Computed values

Q: What does BEEF-vdW give for TiNbCoSi2 [C2/m]?
A: The average volume per atom is 14.0 Å³/atom.

Q: What does DFT (PBEsol) give for Ge<sub>2</sub>PN<sub>3</sub> [P2<sub>1</sub>, No. 4]?
A: The average volume per atom is 12.0 Å³/atom.